Computed values

| Formula | Symmetry | Method | Result |
|---|---|---|---|
| MgHf4InN2 | P-6m2 | DFT (PBEsol) | lowest q = 0 optical phonon frequency ν_opt (minus sign if imaginary) 44.86 cm-1 |
| Pd₂CuAl₃ | No. 123 | PET-MAD-S 1.6 (machine-learned potential) | lowest q = 0 optical phonon frequency ν_opt (minus sign if imaginary) 94.23 cm-1 |
| Sc4In2O | I4/mmm | DFT (PBEsol) | lowest q = 0 optical phonon frequency ν_opt (minus sign if imaginary) 87.02 cm-1 |
| CsScS₂ | No. 194 | DFT (PBEsol) | lowest q = 0 optical phonon frequency ν_opt (minus sign if imaginary) 50.24 cm-1; ε∞ (isotropic average) 6.175; orientationally averaged refractive index in the long-wavelength limit 2.485; birefringence Δn (ne − no) -0.218 |
| TiCoGa2 | Cmcm | MACE-MPA-0 (machine-learned potential) | lowest q = 0 optical phonon frequency ν_opt (minus sign if imaginary) 101.5 cm-1 |
| LaFe₂Si | No. 166 | PET-OMat-S (machine-learned potential) | lowest q = 0 optical phonon frequency ν_opt (minus sign if imaginary) 79.96 cm-1 |
| Mo3Co2NiSi3 | P3m1 | PET-OMat-S (machine-learned potential) | lowest q = 0 optical phonon frequency ν_opt (minus sign if imaginary) 75.34 cm-1 |
| Pt₃Pd₂Zn₄ | No. 164 | DFT (PBEsol) | lowest q = 0 optical phonon frequency ν_opt (minus sign if imaginary) 64.10 cm-1 |